{"compound": "Ag15CdMnIn15Se16S16", "space_group": "P2, No. 3", "method": "r2SCAN+rVV10", "density [g/cm³]": 5.33, "energy above competing phases [meV/atom]": 20, "cohesive energy [eV/atom]": 3.42}
{"compound": "Na2CdO2", "space_group": "C2/c, No. 15", "method": "DFT (r2SCAN)", "density [g/cm³]": 4.24, "energy above competing phases [meV/atom]": -2, "cohesive energy [eV/atom]": 3.13}
{"compound": "ZrW3Zn", "space_group": "P4/nmm, No. 129", "method": "DFT (r2SCAN)", "density [g/cm³]": 13.93, "energy above competing phases [meV/atom]": 63, "cohesive energy [eV/atom]": 6.30, "states at Fermi level [per eV per atom]": 0.40}
{"compound": "NbAsO4", "space_group": "P21/c, No. 14", "method": "r2SCAN+D3", "density [g/cm³]": 4.81, "energy above competing phases [meV/atom]": 0}
{"compound": "Si2ON2", "space_group": "Pbcn", "method": "DFT (r2SCAN)", "density [g/cm³]": 2.80, "energy above competing phases [meV/atom]": -23, "cohesive energy [eV/atom]": 6.18, "experimental value": "Si2ON2 (sinoite, Cmc21): density = 2.84 g/cm³ (calculated from X-ray cell)"}
{"compound": "ScTi2B6", "space_group": "R-3m", "method": "DFT (r2SCAN)", "density [g/cm³]": 4.22, "energy above competing phases [meV/atom]": 11, "cohesive energy [eV/atom]": 6.65, "states at Fermi level [per eV per atom]": 0.21}
{"compound": "Sr4La2Co2TiO11", "space_group": "Immm, No. 71", "method": "DFT (r2SCAN)", "density [g/cm³]": 5.79, "energy above competing phases [meV/atom]": 17, "cohesive energy [eV/atom]": 5.93}
{"compound": "barytocalcite BaCa(CO3)2", "method": "DFT (r2SCAN)", "density [g/cm³]": 3.70, "energy above competing phases [meV/atom]": -3, "cohesive energy [eV/atom]": 6.08, "experimental value": "density = 3.7 g/cm³ (barytocalcite)"}
{"compound": "Li18BeZn5P3", "space_group": "P31m, No. 157", "method": "DFT (PBEsol)", "density [g/cm³]": 2.54, "energy above competing phases [meV/atom]": 28, "states at Fermi level [per eV per atom]": 0.16}
{"compound": "Ba2NiTiO6", "space_group": "R3m, No. 160", "method": "DFT (r2SCAN)", "density [g/cm³]": 6.14, "energy above competing phases [meV/atom]": 11, "cohesive energy [eV/atom]": 5.72}
{"compound": "NiHf15O32", "space_group": "P1, No. 1", "method": "DFT (r2SCAN)", "density [g/cm³]": 9.85, "energy above competing phases [meV/atom]": 38, "cohesive energy [eV/atom]": 7.56}
{"compound": "Ca3Lu4O9", "space_group": "C2/m, No. 12", "method": "DFT (r2SCAN)", "density [g/cm³]": 7.45, "energy above competing phases [meV/atom]": 40, "cohesive energy [eV/atom]": 6.65}